First-principles data

orthorhombic Cr3B4 (space group Immm, No. 71) by r²SCAN → single-crystal elastic constant C44 187 GPa, single-crystal elastic constant C55 240 GPa, single-crystal elastic constant C66 226 GPa
orthorhombic Pu2P3N7 (space group P2_12_12, No. 18) by r²SCAN → single-crystal elastic constant C44 101 GPa, single-crystal elastic constant C55 84.0 GPa, single-crystal elastic constant C66 131 GPa
Y2Zn3Ga2 (space group C2/m) by r²SCAN → single-crystal elastic constant C11 159 GPa, single-crystal elastic constant C12 50.9 GPa, single-crystal elastic constant C13 32.8 GPa, single-crystal elastic constant C22 161 GPa, single-crystal elastic constant C23 44.7 GPa, single-crystal elastic constant C33 156 GPa
monoclinic Ca4Ni2RuC5 (space group C2/m, No. 12) by r²SCAN → single-crystal elastic constant C11 133 GPa, single-crystal elastic constant C12 41.8 GPa, single-crystal elastic constant C13 91.1 GPa, single-crystal elastic constant C22 209 GPa, single-crystal elastic constant C23 47.0 GPa, single-crystal elastic constant C33 109 GPa
triclinic BaNiP2O7 (space group P-1, No. 2) by r2SCAN+U → single-crystal elastic constant C45 3.8 GPa, single-crystal elastic constant C46 -0.4 GPa, single-crystal elastic constant C56 -5.7 GPa
monoclinic MnV2O6 by r2SCAN+U → single-crystal elastic constant C11 146 GPa, single-crystal elastic constant C12 90.3 GPa, single-crystal elastic constant C13 39.3 GPa, single-crystal elastic constant C22 251 GPa, single-crystal elastic constant C23 73.0 GPa, single-crystal elastic constant C33 99.0 GPa
SrCuF4 (space group Cmc21) by r²SCAN → single-crystal elastic constant C44 21.9 GPa, single-crystal elastic constant C55 36.1 GPa, single-crystal elastic constant C66 29.6 GPa
monoclinic YMg5Ag6 (space group P2/m, No. 10) by r²SCAN → single-crystal elastic constant C11 120 GPa, single-crystal elastic constant C12 56.3 GPa, single-crystal elastic constant C13 27.3 GPa, single-crystal elastic constant C22 88.9 GPa, single-crystal elastic constant C23 64.1 GPa, single-crystal elastic constant C33 118 GPa
LaY3Se4 (space group P63/mmc) by r2SCAN+rVV10 → single-crystal elastic constant C11 118 GPa, single-crystal elastic constant C12 58.1 GPa, single-crystal elastic constant C13 68.6 GPa, single-crystal elastic constant C33 111 GPa, single-crystal elastic constant C44 64.0 GPa
tetragonal Zr5AgIn4 (space group P4/mmm, No. 123) by r²SCAN → single-crystal elastic constant C11 160 GPa, single-crystal elastic constant C12 66.0 GPa, single-crystal elastic constant C13 80.4 GPa, single-crystal elastic constant C33 149 GPa, single-crystal elastic constant C44 78.0 GPa, single-crystal elastic constant C66 37.4 GPa
monoclinic RhPd5Pt4 (space group C2/m, No. 12) by r²SCAN → single-crystal elastic constant C46 -19.9 GPa
YSc2NiCu2Al3 (space group Amm2) by r²SCAN → single-crystal elastic constant C11 127 GPa, single-crystal elastic constant C12 80.2 GPa, single-crystal elastic constant C13 89.4 GPa, single-crystal elastic constant C22 161 GPa, single-crystal elastic constant C23 61.0 GPa, single-crystal elastic constant C33 155 GPa
monoclinic RuPSe (space group P2_1/c, No. 14) by r²SCAN → single-crystal elastic constant C46 -22.2 GPa
orthorhombic CsMgH3 by r²SCAN → single-crystal elastic constant C11 47.4 GPa, single-crystal elastic constant C12 8.1 GPa, single-crystal elastic constant C13 9.2 GPa, single-crystal elastic constant C22 51.2 GPa, single-crystal elastic constant C23 9.7 GPa, single-crystal elastic constant C33 37.6 GPa
Mn2Fe5Al (space group I4/mmm) by r²SCAN → single-crystal elastic constant C11 173 GPa, single-crystal elastic constant C12 152 GPa, single-crystal elastic constant C13 103 GPa, single-crystal elastic constant C33 228 GPa, single-crystal elastic constant C44 89.4 GPa, single-crystal elastic constant C66 163 GPa
orthorhombic FeCo2B (space group Pnma, No. 62) by r²SCAN → single-crystal elastic constant C44 86.1 GPa, single-crystal elastic constant C55 128 GPa, single-crystal elastic constant C66 173 GPa